DFT results

Task: estimate the PBE0 result for Ba<sub>2</sub>O<sub>6</sub>SnTi [Fm-3m].
Answer: computed E<sub>g</sub> 5.05 eV

Task: estimate the PBEsol result for the (0001) facet of Fe<sub>2</sub>Mn [P-3m1] (11.9 Å thick film) (remark: doubtful).
Answer: density of states N(E) averaged over approximately E<sub>F</sub> ± 0.2 eV 1.249 states/eV per atom, spin polarisation in the vicinity of the Fermi level 3.16 % and maximum atom-resolved spin moment 2.695 μ_B

Task: estimate the PBE result for the (110) facet of CoFe<sub>2</sub>Pd [P4/mmm] (5.7 Å thick film).
Answer: magnetic moment 1.98 Bohr magnetons per atom

Q: What does r2SCAN give for a (111) thin film of GdPt<sub>3</sub> (around 9 angstroms thick, outermost gadolinium swapped out for lanthanum)?
A: The density of states N(E) averaged over approximately E<sub>F</sub> ± 0.2 eV is 0.828 states/eV per atom, the spin polarisation in the vicinity of the Fermi level is 3.21 % and the maximum atom-resolved spin moment is 6.992 μ_B.